Q: What does r²SCAN give for a Ga atom (bonded to 4 O; 3.90 Å from the defect) at interstitial H (charge +1; as a hydroxyl; nearest metals Ga at 2.3 Å, Ga at 2.8 Å, Ga at 2.9 Å, Zn at 2.9 Å and Ga at 3.1 Å) in amorphous gallium-zinc oxide (5:1 Ga:Zn) (remark: such values missed their lab check; a learned potential made the glass)?
A: The ⁷¹Ga quadrupolar coupling constant C_Q is -19.5 MHz and the electric-field-gradient (EFG) asymmetry η is 0.57.

Task: estimate the LAK on r2SCAN geometries result for a Ga atom (neighbours O at 1.90, 1.90, 1.90 and 2.14 Å; H at 1.68 Å; nearest metal Zn at 2.85 Å; 1.68 Å from the defect) at interstitial H (charge -1; as H on metal; nearest metals Ga at 1.7 Å, Zn at 1.9 Å, Zn at 2.6 Å, Ga at 3.1 Å and Ga at 3.3 Å) in a-In–Ga–Zn–O with cation ratio In:Ga:Zn = 1:4:1 (remark: such values missed their lab check; a learned potential made the glass; usually not the lowest form at this charge).
Answer: ⁷¹Ga quadrupolar coupling constant C_Q 18.2 MHz and electric-field-gradient (EFG) asymmetry η 0.81

Q: What does LAK on r2SCAN geometries give for a Ga atom (bonded to 5 O; 3.33 Å from the defect) at an O vacancy (charge 0; the missing O was bonded to 3 Ga; nearest metals Ga at 1.4 Å, Ga at 1.7 Å, Ga at 2.5 Å, Ga at 3.3 Å and Ga at 3.4 Å) in non-crystalline Ga2O3 (remark: such values missed their lab check; a learned potential made the glass)?
A: The ⁷¹Ga quadrupolar coupling constant C_Q is 18.4 MHz.

Task: estimate the LAK on r2SCAN geometries result for a Ga atom (bonded to 5 O; 2.36 Å from the defect) at an O vacancy holding one H (charge +1; as H on metal; the missing O was bonded to 3 Ga; nearest metals Ga at 1.9 Å, Ga at 2.1 Å, Ga at 2.4 Å, Ga at 3.4 Å and Ga at 3.6 Å) in amorphous indium-gallium oxide (1:5 In:Ga) (remark: such values missed their lab check; a learned potential made the glass; includes a lasting rearrangement of the glass).
Answer: ⁷¹Ga quadrupolar coupling constant C_Q 32.9 MHz

Task: estimate the HSE06 on r2SCAN geometries result for a Ga atom (bonded to 5 O; 3.87 Å from the defect) at an O vacancy with one H 3.5 Å away (charge -1; as H on metal; the missing O was bonded to 2 Ga and 1 Zn; the metals nearest to the vacant site are Ga at 1.3 Å, Ga at 1.8 Å, Zn at 2.1 Å, Ga at 3.2 Å and Ga at 3.5 Å) in amorphous Ga-Zn oxide (Ga:Zn = 2:1) (remark: such values missed their lab check; a learned potential made the glass; metals trap two of the electrons).
Answer: ⁷¹Ga quadrupolar coupling constant C_Q 21.1 MHz

Task: estimate the LAK on r2SCAN geometries result for a Ga atom (bonded to 4 O; 2.65 Å from the defect) at interstitial H (charge -1; as H on metal; nearest metals Ga at 1.5 Å, Ga at 2.7 Å, Ga at 2.8 Å, Ga at 3.2 Å and Zn at 3.3 Å) in amorphous InGaZnO4 of low density (5.53 g/cm³) (remark: such values missed their lab check; a learned potential made the glass; usually not the lowest form at this charge; includes a lasting rearrangement of the glass).
Answer: ⁷¹Ga quadrupolar coupling constant C_Q -21.2 MHz

Q: What does r²SCAN give for a Ga atom (bonded to 5 O; 3.33 Å from the defect) at an O vacancy (charge +2; the missing O was bonded to 2 In and 1 Ga; nearest metals In at 2.1 Å, Ga at 2.2 Å, In at 2.5 Å, In at 2.9 Å and In at 3.1 Å) in amorphous indium-gallium oxide (1:2 In:Ga) (remark: such values missed their lab check; a learned potential made the glass; includes a lasting rearrangement of the glass)?
A: The ⁷¹Ga quadrupolar coupling constant C_Q is 22.4 MHz and the electric-field-gradient (EFG) asymmetry η is 0.18.

Q: What does LAK on r2SCAN geometries give for a Ga atom (neighbours O at 1.84, 1.89 and 1.90 Å; H at 1.55 Å; nearest metal Ga at 2.90 Å; 1.55 Å from the defect) at an O vacancy holding one H (charge +1; as H on metal; the missing O was bonded to 3 Ga; nearest metals Ga at 1.9 Å, Ga at 2.4 Å, Ga at 2.8 Å, Zn at 2.9 Å and Zn at 3.4 Å) in amorphous gallium-zinc oxide (1:1 Ga:Zn) (remark: such values missed their lab check; a learned potential made the glass)?
A: The ⁷¹Ga quadrupolar coupling constant C_Q is -26.6 MHz and the electric-field-gradient (EFG) asymmetry η is 0.60.

Task: estimate the HSE06 on r2SCAN geometries result for a Ga atom (bonded to 4 O; 3.05 Å from the defect) at an O vacancy (charge +2; the missing O was bonded to 3 In; nearest metals In at 2.0 Å, In at 2.3 Å, In at 2.4 Å, Ga at 3.1 Å and Ga at 3.4 Å) in amorphous In-Ga-Zn oxide (In:Ga:Zn = 3:2:1) (remark: such values missed their lab check; a learned potential made the glass).
Answer: ⁷¹Ga quadrupolar coupling constant C_Q -12.3 MHz